With PBEsol, we obtain for iron ruthenium silicide (Fe₅Ru₄Si₃) (space group No. 44) (constrained to the Fe₅Co₄Si₃ lattice) a net magnetization of 0.90 Bohr magnetons per atom.
With LDA+U, we obtain for NiMoF6 (space group R-3) (-1.2% uniaxial strain along [0001]) a net magnetization of 0.00 Bohr magnetons per atom.
With PBEsol, we obtain for sodium manganese iodide (Na₂MnI₆) (space group No. 225) a net magnetization of 0.35 Bohr magnetons per atom.
Calculations on LaMnSiN (space group P4/nmm) (spins alternating (110) planes) with HSE12 yield a net magnetization of 0.00 Bohr magnetons per atom.